Simulation summary

B1-MgO/B1-CaO (110) superlattice, 3 and 1 cation planes in turn, stress-free, space group Pmmm, pseudocubic axes a ≤ b | LDA (remark: not checked against measurements) | unit cell parameter a: 4.306 Å | unit-cell edge length b: 4.306 Å | c-axis length: 4.367 Å | volume per formula unit: 20.24 Å3 | largest absolute difference between a cell angle and 90°: 0.5 °
GaN capped with Si3N4 on its polar surfaces, Ga atom (bonded to 3 N at 1.90 to 1.93 Å; 1.9 Å from the defect's centre; 0.8 Å into the GaN from the interface at the Ga face (0001) of GaN) at an N vacancy (charge +1; 1.4 Å into the GaN from the interface at the Ga face (0001) of GaN) in a stack | PBEsol ΔSCF on HSE06 geometries (remark: atoms' shifts narrowly missed their lab check; one small model of the interface) | Ga 2p XPS chemical shift relative to the average binding energy inside defect-free GaN: 0.52 eV | initial-state part of ΔE_B(Ga 2p) w.r.t. the mean E_B of interior sites in GaN with the defect absent: 0.87 eV | screening part of ΔBE(Ga 2p) vs. avg. BE inside defect-free GaN: -0.35 eV
an As dangling bond (backed by one As, one Ga and one In) near the interface of Al2O3 on As-terminated In0.5Ga0.5As(001), 1.3 Å into the In0.5Ga0.5As from interface 1, the upper As-terminated (001) face of In0.5Ga0.5As against Al2O3, total charge 0, reaction: As-H + HF → As-F + H2 | r²SCAN+rVV10 (remark: one path at one site in one model; an end point may not be fully relaxed; the path dips below its start; not checked against measurements) | E_rel of the initial state (ref. charge-neutral passivated site alone and free HF): -0.28 eV
gas-phase reaction SbH2(SH) → SbH2 + SH | ωB97M(2)//PBE0-D3(BJ) (remark: not checked against measurements) | reaction enthalpy for bond cleavage at 298 K: 250.6 kJ mol⁻¹
a free-standing (100) film of 6 cation layers cut from polar orthorhombic (Pca21) HfO2, polar axis c, with 2 H2O taken up on each face per 25 Å² cell | PBEsol on r²SCAN+rVV10 geometries (remark: the same calculation in r2SCAN+rVV10 missed its lab check) | E_surf (mean of both faces, relative to the crystal and free H2O at 0 K): -0.17 J/m2 | adsorption energy per H2O relative to the bare film (negative if favorable): -1.426 eV
zinc-blende BP in F-43m, C on B's site, charge +1, no free-carrier scattering, 1e20 defects/cm³ | HSE06 (partly with r²SCAN force constants) + T-matrix and Boltzmann transport (remark: the same calculation in r2SCAN missed its lab check on dopants that give free carriers) | phonon thermal conductivity at 300 K with the defect's mass mismatch but unchanged force constants: 535 W m-1 K-1 | κ_lat at 300 K with the defect modeled as a pure force-constant perturbation: 501 W m-1 K-1
Pca2_1 ZrO2:(Y,Ti) with 6.25% Y and 3.12% Ti on the cation sublattice and 1.56% charge-compensating V_O on the O sublattice, fully relaxed, one Zr29Y2TiO63 special quasirandom structure (SQS), single-domain, x_1 along the long axis and x_3 along P, with P referenced to fluorite | GGA-PBEsol (remark: not checked against measurements; functionals disagree widely) | clamped-film piezoelectric coefficient d33,f along c: -3.81 pm/V
gaseous ZnMe(CH2Ph), name: (benzyl)(methyl)zinc | binary-encounter-Bethe (BEB) theory on Hartree-Fock orbitals with an ωB97M-V threshold (remark: not checked against measurements) | Maxwellian electron-impact ionization rate coefficient at T_e = 2 eV: 9e-16 m³/s | Maxwellian electron-impact ionization rate coefficient at T_e = 3 eV: 5.8e-15 m³/s | Maxwellian electron-impact ionization rate coefficient at T_e = 5 eV: 3.2e-14 m³/s | Maxwellian electron-impact ionization rate coefficient at T_e = 10 eV: 1.5e-13 m³/s
gas-phase reaction AlMe2Cl + NH3 → AlMeCl(NH2) + CH4 | PBE0-D3(BJ) (remark: not checked against measurements) | molar enthalpy of reaction, Δ_rH_m, at 298 K: -90.6 kJ mol⁻¹ | reaction entropy change at 298 K, 1 bar: -17 J/(mol K)
Cu at the symmetric [1-210] tilt grain boundary with (20-21) boundary plane in hcp Ru, 1 solute atom per 0.72 nm² | RPBE (remark: only its sign in r2SCAN was checked against measurements) | solute-induced change in the work of separation per solute atom in the Rice-Wang model, solute staying where cleavage leaves it (negative = embrittling): -0.55 eV
amorphous In-Ga-Zn oxide (In:Ga:Zn = 4:2:3), In atom (with a share of the trapped electrons; neighbours O at 2.13, 2.18, 2.19 and 2.32 Å; nearest metal In at 2.72 Å; 3.2 Å from the defect) at interstitial H (charge -1; as a hydroxyl; nearest metals Zn at 2.4 Å, Ga at 2.5 Å, Zn at 3.0 Å, In at 3.2 Å and Ga at 3.3 Å) | LAK ΔSCF on r²SCAN geometries (remark: not checked against measurements; a learned potential made the glass; it may ionize in a larger cell; metals trap two of the electrons, and in HSE06 such forms are almost never as stable as charge +1; includes a lasting rearrangement of the glass; without the cell's charged background, about 0.2 eV higher per unit of positive charge) | ΔE_B(In 3d) with respect to the pristine-film In average: -0.49 eV
SiH2F* → SiH2* + F* on Ni/Si-terminated NiSi(111) | rev-vdW-DF2 (remark: not checked against measurements) | ΔE_rxn (species adsorbed separately): -0.50 eV
hydrogen at the coincidence-lattice interface of ruthenium (0001) with the nitrogen-terminated (111) face of TiN, one solute atom per 1.01 nm², with TiN strained 0.3% and 0.3% to fit a 16:13 surface-cell match at 13.9° rotation | r²SCAN (remark: this method missed its lab check; an idealized interface, with no sites tried inside the TiN) | change in ideal work of separation per segregant atom, Rice-Wang thermodynamic model, segregant on the Ru fracture surface (negative if embrittling): -1.05 eV | ΔW_sep per unit area, solute staying with the Ru slab on separation: -0.17 J/m2
wurtzite ZnO in P6_3mc, substitutional Rh impurity at the Zn site | DD-RSH-CAM (remark: a charge may not be stable) | full width at half maximum of the emission band at 300 K for electron capture at charge +1: 0.60 eV
aqueous conversion of [La(OH)(H2O)7]²⁺ (dodecahedral, singlet) to [La(OH)(H2O)6]²⁺ (pentagonal bipyramidal, singlet), water in the balanced reaction taken as liquid | ωB97M-V/SMD//B3LYP-D4 with 12 explicit outer waters and a learned potential's vibrations (remark: not checked against measurements; unsure by about 10 kJ/mol) | ΔG°(25 °C): 14.0 kJ mol⁻¹
6-layer WSe2 slab with the stacking sequence AbA BcB CaC AbA BcB CaC, anion positions in capital letters, lowest atomic plane first | optB86b-vdW (remark: not checked against measurements) | a (constrained to the monolayer lattice constant a_ML): 3.297 Å | interlayer binding energy per interface: 24.85 meV Å⁻² | change in electrostatic potential from the bottom vacuum to the top vacuum: -253.8 mV | OOP 2D polarization (positive when pointing up): -2.247 pC/m
the gas-phase reaction TaMe5 + H2O → TaMe4(OH) + CH4 | CCSD(T)//PBE0-D3(BJ) (remark: not checked against measurements; the barrier from the reactants' complex may be much higher) | single-step enthalpy barrier at 298 K from separated reactants: 8.1 kJ mol⁻¹
CH3CH(CH3)O* dissociation to CH3C(CH3)O* + H* at the (111) surface of iridium | harmonic transition-state theory on RPBE//rev-vdW-DF2 | lg(k_fwd/s⁻¹) at 200 °C: 12.5 | lg(k_fwd/s⁻¹) at 300 °C: 12.6 | lg(k_fwd/s⁻¹) at 400 °C: 12.7 | base-10 logarithm of the per-site reverse rate constant in s⁻¹ at 300 °C and unit coverages: 11.8
gaseous SiCl3CH2CHCH2 | PBE0-D3(BJ) | molecular dipole moment: 1.79 D | E(HOMO): -7.66 eV | theoretical ε_LUMO − ε_HOMO: 7.11 eV | zero-point vibrational energy: 200.7 kJ mol⁻¹ | S_m° (T = 298 K): 408 J/(mol K)
Mg and Ti co-doped wurtzite GaN (8.33% and 8.33% of cation sites, respectively), film orientation (0001), +2% biaxial strain, Ga40Mg4Ti4N48 simulation cell, one quasi-random structure | r²SCAN (remark: the same calculation in r2SCAN+rVV10 missed its lab check) | ε∞ (E ⊥ c): 5.74 | electronic contribution-only relative permittivity ε_∞,33, 3 ∥ c: 5.88
O vacancy near the interface of a-HfO2 on ML WSe2, at a depth of 3.5 Å in amorphous HfO2 from interface 2, 4-fold coordinated by Hf | HSE06+D3(BJ) (remark: one site in one model; not converged with the cell's size; a lower structure may be missing; this method missed its lab check) | effective correlation energy U for defect charge q = +1: -0.74 eV
ZrSiO4 in I41/amd, interstitial Li | DD-RSH-CAM | nearest-neighbor Li-O distance (charge state +1): 1.81 Å | nearest-neighbor Li-O distance (charge state 0): 1.82 Å
alpha-Al2O3 in R-3c, substitutional Rh impurity at the Al site, total magnetization (μB): 0 for q = 0, 1 for q = -1 | HISS (remark: such values missed their lab check) | structural relaxation energy of the q = 0 state from the atomic positions of the q = -1 state: 1.65 eV | Huang–Rhys factor in charge state 0, starting from the geometry of charge state -1: 22 | effective phonon energy ħΩ in charge state 0, along the 0/-1 configuration coordinate: 70 meV | structural relaxation energy of the q = -1 state from the atomic positions of the q = 0 state: 1.71 eV | Huang–Rhys factor in charge state -1, starting from the geometry of charge state 0: 24 | effective phonon energy ħΩ in charge state -1, along the 0/-1 configuration coordinate: 65 meV
Σ3 (111)[1-10] symmetric tilt grain boundary of CsCl-structured NiAl with substitutional Mn on Al sites, GB solute coverage = 1.76 atoms nm⁻² | PBEsol + Landauer transport (remark: the same calculation in r2SCAN missed its lab check on pure metals' clean boundaries; what a magnetic solute adds depends strongly on the functional; may not be converged) | spin-up specific resistance: 1.42 fΩ m² | specific resistance for spin-down electrons: 1.90 fΩ m²
(2×1)-reconstructed Si(100) surface with each dimer atom capped by one Cl, N atom (bonded to 2 H and C, and to Si of the surface; donating an H bond to Cl) of intact adsorbed BuNH2, at a coverage of 0.85/nm² | r²SCAN on r²SCAN+rVV10 geometries | ground-state q_Bader(N): -1.44 e | Q_Bader of N (final state, incl. core-hole charge): -1.40 e | ΔN_Bader of the adsorbate (core-hole state minus ground state, overestimates charge transfer): 0.22
iPrOH adsorbed on bare C54-TiSi2(001), non-dissociative adsorption, θ = 0.64 nm⁻² | r²SCAN+rVV10 (remark: the thin slab distorts; the surface is metastable, as it has a lower form) | net Bader charge of the adsorbate: -0.01 e | ΔWF on adsorption: -0.66 eV
gaseous GaH3(NH3) | PBE0-D3(BJ) | μ: 4.90 D | orbital energy of the HOMO: -7.50 eV | theoretical energy difference between the LUMO and the HOMO: 6.61 eV | ZPVE: 154.6 kJ mol⁻¹ | standard-state entropy at 298 K: 283 J/(mol K) | harmonic frequency of the mode with the highest IR intensity: 1918 cm^-1
AlB2-type NbB2 in P6/mmm | r²SCAN (remark: not checked against measurements) | G/A (ballistic) across (0001): 1.26 ×10¹⁵ S/m² | G/A (ballistic) across (10-10): 1.24 ×10¹⁵ S/m² | G/A (ballistic) across (11-20): 1.25 ×10¹⁵ S/m² | G/A (ballistic) across (10-11): 1.24 ×10¹⁵ S/m² | orientation-averaged ballistic conductance per unit area: 1.24 ×10¹⁵ S/m²
gas-phase dissociation In(CH2tBu)Cl2 → In(CH2tBu)Cl + Cl | ωB97M-V//ωB97X-D3(BJ) (remark: not checked against measurements) | energy required to break the bond at T = 0 K: 4.00 eV
amorphous InGaZnO4 of low density (5.24 g/cm³), In atom (bonded to 5 O; 3.47 Å from the defect) at an O vacancy holding two H (charge 0; as two H on metals; the missing O was bonded to 2 In and 1 Ga; nearest metals Ga at 1.8 Å, In at 2.3 Å, In at 2.4 Å, Ga at 3.2 Å and Ga at 3.4 Å) | r²SCAN (remark: not checked against measurements; a learned potential made the glass; with the core hole its sign may differ) | In 1s BE shift (initial state only) vs. mean In BE of the defect-free film: 0.35 eV | ΔE_B(In 1s, initial state) with respect to the same site in the defect-free cell: 0.07 eV
gaseous RhOI, name: iodooxorhodium | binary-encounter-Bethe (BEB) theory on Hartree-Fock orbitals with an ωB97M-V threshold (remark: not checked against measurements; its ionization threshold is unsure; Hartree-Fock's electronic state may differ from DFT's) | Maxwellian electron-impact ionization rate coefficient at T_e = 2 eV: 5.5e-16 m³/s | Maxwellian electron-impact ionization rate coefficient at T_e = 3 eV: 3.8e-15 m³/s | Maxwellian electron-impact ionization rate coefficient at T_e = 5 eV: 2.1e-14 m³/s | Maxwellian electron-impact ionization rate coefficient at T_e = 10 eV: 9.1e-14 m³/s
W in Im-3m, fully relaxed (123)[-1-11] shear deformation | r²SCAN | deformation energy (1.4% strain in shear): 1.7 meV per atom | deformation energy (3.5% strain in shear): 10.3 meV per atom | deformation energy (7% strain in shear): 39.9 meV per atom | deformation energy (10.5% strain in shear): 85.9 meV per atom | deformation energy (14% strain in shear): 144.7 meV per atom | deformation energy (17.5% strain in shear): 210.2 meV per atom